First-principles data

5-atom Cu cluster on bare bixbyite In2O3(111), unreacted with the surface
functional: GGA-PBEsol
remark: the same calculation in r2SCAN+rVV10 missed its lab check
energy of the heaped or upright form less the flat-lying form: -0.13 eV

supported Ag_4 cluster on a single layer of MoS₂, unreacted with the surface
functional: rev-vdW-DF2
remark: the same calculation in r2SCAN+rVV10 missed its lab check
energy of the heaped or upright form less the flat-lying form: -0.13 eV

a 4-atom In cluster on Al(111), unreacted with the surface
functional: r2SCAN+rVV10
remark: this method missed its lab check; a larger cell may hold a lower, longer shape
energy of the heaped or upright form less the flat-lying form: 0.52 eV

a 6-atom In cluster on bare TiN(100), unreacted with the surface
functional: GGA-PBEsol
remark: the same calculation in r2SCAN+rVV10 missed its lab check; a larger cell may hold a lower, longer shape
energy of the heaped or upright form less the flat-lying form: 0.18 eV

supported Ag_5 cluster on the θ-TaN(0001) surface with a complete NH layer in the next N positions, unreacted with the surface
functional: GGA-PBEsol
remark: the same calculation in r2SCAN+rVV10 missed its lab check; a larger cell may hold a lower, longer shape; an idealized termination
energy of the heaped or upright form less the flat-lying form: -0.39 eV

a 2-atom Ir cluster on bare GaN(10-10), unreacted with the surface
functional: HSE06+D3(BJ)//r2SCAN+rVV10
remark: the same calculation in r2SCAN+rVV10 missed its lab check
energy of the heaped or upright form less the flat-lying form: 2.02 eV

Co_4/graphene, unreacted with the surface
functional: r2SCAN+rVV10
remark: this method missed its lab check
energy of the heaped or upright form less the flat-lying form: -0.99 eV

Mo_2 supported on α-cristobalite SiO₂(101) at a surface NH₂ coverage of 4.9 nm⁻², unreacted with the surface
functional: HSE06+D3(BJ)//r2SCAN+rVV10
remark: the same calculation in r2SCAN+rVV10 missed its lab check; may include a change of the surface itself; the surface is metastable, as it has a lower form
energy of the heaped or upright form less the flat-lying form: -0.19 eV

supported Pd_5 cluster on a single layer of WSe₂, unreacted with the surface
functional: GGA-PBEsol
remark: the same calculation in r2SCAN+rVV10 missed its lab check
energy of the heaped or upright form less the flat-lying form: -0.07 eV

Rh_2 on hydroxylated α-Al₂O₃(0001) (15.3 bridging OH nm⁻²), unreacted with the surface
functional: GGA-PBEsol
remark: the same calculation in r2SCAN+rVV10 missed its lab check
energy of the heaped or upright form less the flat-lying form: -0.17 eV

a 3-atom Rh cluster on bare RuO2(110), unreacted with the surface
functional: r2SCAN+rVV10
remark: this method missed its lab check; the slab's magnetism may be an artefact; its magnetic state differs between methods
energy of the heaped or upright form less the flat-lying form: 1.42 eV

a 5-atom Ir cluster on bare AlN(10-10), unreacted with the surface
functional: rev-vdW-DF2
remark: the same calculation in r2SCAN+rVV10 missed its lab check; a larger cell may hold a lower, longer shape
energy of the heaped or upright form less the flat-lying form: -0.31 eV